DFT results

ZnTcO3F3 (Pmn21, no. 31) / r2SCAN+rVV10 / net magnetic moment μ: 0.0 μB per atom
Ni3PdPt6B (Cmcm, no. 63) / r2SCAN / net magnetic moment μ: 0.4 μB per atom